Simulation summary

SnTaTi$_{2}$ (110) surface (P4/mmm), film thickness 9.6 Å | WC | density of states within about 0.2 eV of the Fermi energy 1.132 states/eV per atom